Computed values

Formula, Space group, Theory, me* [m₀]
BaSWO6, P3, MS0, 1.27
K3VO4, Imm2, HSE06, 0.70